Simulation summary

Calculations on AgH4AsO4 (space group P2/m) with HSE06@PBE yield a theoretical band gap of 2.37 eV.